Calculated properties

When BeVN₂ (space group #194) is calculated with DFT (PBEsol), the theoretical bandgap energy is 0.00 eV. We ran hybrid DFT (HSE06) on a sheet of Sb2Te3 and found that its EA is 4.34 eV.